1. MnBN2 [P-6m2]: DFT-PBE Fermi-level density of states 0.164 states/eV per atom, mean Fermi speed 0.818 10⁵ m/s
2. Pb6PAs3 [R-3m], +1.5% biaxial strain in the (0001) plane: DFT-PBE (remark: doubtful: the k-mesh, or the interpolation on it, may be too coarse) Fermi-level density of states 0.165 states/eV per atom
3. Ga2NP [P3m1], +3% biaxial strain in the (0001) plane: WC Fermi-level density of states 0.081 states/eV per atom
4. RuBN2 [P-6m2]: rVV10 Fermi-level density of states 0.265 states/eV per atom, mean Fermi speed 5.638 10⁵ m/s
5. NbPtS2Se2 [P2/m]: DFT-PBE Fermi-level density of states 0.725 states/eV per atom
6. ordered TiSi0.5Ge0.5 [Pmmm], under 10 GPa: DFT-PBEsol (remark: doubtful) Fermi-level density of states 0.510 states/eV per atom
7. RuPd3 [P-6m2], at 2 GPa: LAK Fermi-level density of states 1.410 states/eV per atom
8. SiGe [P63/mmc]: PBE+SOC Fermi-level density of states 0.354 states/eV per atom, mean Fermi speed 11.27 10⁵ m/s
9. Ir2TlPb2 [P-3m1], uniaxially strained by -1.2% along [0001]: DFT-PBEsol Fermi-level density of states 0.337 states/eV per atom, strain energy 0.757 meV per atom, uniaxial stress σ (positive in tension) -0.961 GPa
10. PdNiSi2 [Pmn21]: DFT (LDA) Fermi-level density of states 0.296 states/eV per atom
11. CePd2Si2 [I4/mmm], -2.4% biaxial strain in (001), no Poisson relaxation: PW91 Fermi-level density of states 1.141 states/eV per atom
12. Cd4N [Pm-3m]: PW91 Fermi-level density of states 0.568 states/eV per atom
13. WPI [P-6m2]: rev-vdW-DF2 Fermi-level density of states 0.570 states/eV per atom
14. Ca2TiNbSe6 [P-3m1]: DFT-PBE Fermi-level density of states 0.167 states/eV per atom
15. Zn2SbI [P-6m2], under 0.5 GPa: DFT-PBEsol Fermi-level density of states 0.324 states/eV per atom, mean Fermi speed 7.168 10⁵ m/s
16. vanadium disulfide [P-3m1]: r²SCAN+rVV10 Fermi-level density of states 0.790 states/eV per atom, mean Fermi speed 3.068 10⁵ m/s
17. Ge2BiGaTe5 [P3m1], at 3 GPa: rVV10 Fermi-level density of states 0.227 states/eV per atom
18. Zr3TiSnAl3 [Pm], at the lattice parameters of Zr3TiGaAl3: DFT-PBE (remark: doubtful) Fermi-level density of states 0.590 states/eV per atom
19. NbZrCN [P4/mmm], uniaxially strained by -1.5% along [100]: DFT-r2SCAN Fermi-level density of states 0.345 states/eV per atom, mean Fermi speed 8.099 10⁵ m/s
20. ordered ReSe1.5Te0.5, two-dimensional crystal: WC Fermi-level density of states 0.276 states/eV per atom
21. VMn2 [P-3m1]: DFT-PBEsol Fermi-level density of states 1.197 states/eV per atom, mean Fermi speed 3.251 10⁵ m/s
22. ScNbC2 [R-3m], biaxially strained by -0.5% in the (0001) plane: AM05 Fermi-level density of states 0.162 states/eV per atom, mean Fermi speed 5.562 10⁵ m/s
23. PbRuO3 [Pm-3m]: DFT-PBE Fermi-level density of states 0.455 states/eV per atom, near-EF spin polarization -12.49 %, maximum spin magnetic moment on a single atom 1.275 μB
24. cubic titanium carbide: DFT-PBE Fermi-level density of states 0.154 states/eV per atom
25. AuIn2 [P-3m1]: DFT (LDA) Fermi-level density of states 0.339 states/eV per atom
26. BaAu5 [P6/mmm]: DFT-r2SCAN Fermi-level density of states 0.516 states/eV per atom
27. Ni2Ag3Cu2Ga [Pmmm], under 3 GPa: DFT-PBE Fermi-level density of states 0.296 states/eV per atom
28. ZnSiS3, two-dimensional crystal, at the lattice parameters of CdSiS3: DFT-PBE Fermi-level density of states 0.228 states/eV per atom
29. manganese selenide [P63/mmc]: DFT-PBE (remark: not the ground state) Fermi-level density of states 0.915 states/eV per atom, mean Fermi speed 3.162 10⁵ m/s, near-EF spin polarization -20.67 %, maximum spin magnetic moment on a single atom 3.026 μB
30. SrNbO3 [Pm-3m]: DFT (LDA) Fermi-level density of states 0.233 states/eV per atom
31. molybdenum: r²SCAN+SOC Fermi-level density of states 0.563 states/eV per atom, mean Fermi speed 8.169 10⁵ m/s
32. manganese(II) sulfide [P63/mmc]: revPBE (remark: not the ground state; doubtful: it relaxed to a cell whose proportions differ from the given one's by over 8%) Fermi-level density of states 0.696 states/eV per atom, mean Fermi speed 3.320 10⁵ m/s, near-EF spin polarization 31.67 %, maximum spin magnetic moment on a single atom 4.104 μB; vs experiment: MnS (α, Fm-3m): ordered moment = 5 μB (for Mn, 4.2 K)